Simulation summary

## Mg₃ScN₃ (Pnma)
DFT-r2SCAN results
energy of formation: -1.04 eV/atom

## Cu₂AgIn₃ (R-3m)
DFT-r2SCAN results
energy of formation: 0.12 eV/atom